Simulation summary

| formula | symmetry | system | functional | atomic volume [Å^3/atom] |
|---|---|---|---|---|
| TaZnAl2 | P4/mmm | - | BEEF-vdW | 16 |
| MnPtRu2 | Pmmm | - | MACE-MPA-0 (machine-learned potential) | 14 |
| Ca6Si5SnSr6 | P-6 | - | vdW-DF3-opt2 | 30 |
| In4As3 | R-3m | at 4 GPa | DFT (PBEsol) | 22 |